Simulation summary

We ran LDA on Al5 As3 P2 (#5) (remark: doubtful: it includes the strain energy of another functional's geometry) and found that its energy of formation is -0.52 eV per atom.